single Cu atom adsorbed on the Ru(0001) surface at 1/4 ML N coverage | r2SCAN+rVV10 (remark: not checked against measurements; the slab's magnetism may be an artefact; the added element's arrangement is assumed) | hopping barrier along the easiest diffusion direction 0.153 eV